Simulation summary

Within r2SCAN, HgPb₂I₄ (C2/m) is found to have a crystallographic density Dx of 5.174 g/cm^3, an average nearest-neighbor distance of 3.359 Å, an a of 20.98 Å, a unit-cell parameter b of 4.603 Å, a length of lattice vector c of 8.034 Å and a β (conventional cell) of 111.8 °.

Within HSE06+D3, Li₂HfI₆ (P3̄1m) is found to have a crystallographic density Dx of 5.007 g/cm^3, an average nearest-neighbor distance of 2.864 Å, an a of 7.208 Å, a length of lattice vector c of 7.029 Å and a mean I-site bond distance (CN = 3) of 2.918 Å.

Within r2SCAN, Y₃LuGaB₃ (Cm) is found to have a crystallographic density Dx of 6.151 g/cm^3, an average nearest-neighbor distance of 2.314 Å, an a of 7.957 Å, a unit-cell parameter b of 7.069 Å, a length of lattice vector c of 5.587 Å and a β (conventional cell) of 110.9 °.

Al₃Co₄Si₄ (I4̄3m) was studied in r2SCAN, where its crystallographic density Dx equals 4.662 g/cm^3, its average nearest-neighbor distance equals 2.260 Å, its a equals 6.736 Å and its mean Al-site bond distance (CN = 8) equals 2.769 Å.